## ZnWO4 (P63mc, #186)
PBE results
calculated density: 3.28 g/cm^3
decomposition energy (negative if stable): -43 meV/atom
E_coh: 5.63 eV per atom
expt.: ZnWO4 (sanmartinite, P2/c): density = 7.872 g/cm³ (X-ray density)

## KRe4As2 (Cmmm, #65)
r2SCAN results
calculated density: 10.99 g/cm^3
decomposition energy (negative if stable): 82 meV/atom
E_coh: 5.37 eV per atom
DOS at the Fermi level: 0.62 per eV per atom

## Ca6Ti6GeF40 (P1, #1)
r2SCAN+U results
calculated density: 2.65 g/cm^3
decomposition energy (negative if stable): 2 meV/atom

## CsAgF2 (P3121, #152)
r2SCAN results
calculated density: 5.13 g/cm^3
decomposition energy (negative if stable): 54 meV/atom
E_coh: 3.32 eV per atom